Calculated properties

According to r2SCAN, Bi2(SeO3)2(SeO4) [C2/c] has a formation energy of -1.0 eV atom⁻¹.
At the HSE06 level, pyrochlore Mn2Sc2O7 shows a formation energy of -2.6 eV atom⁻¹.
At the r²SCAN+rVV10 level, Ca3Bi2O7 [Cmc21] shows a formation energy of -2.2 eV atom⁻¹.
At the r2SCAN level, Nb5Si4 [P41212] shows a formation energy of -0.6 eV atom⁻¹.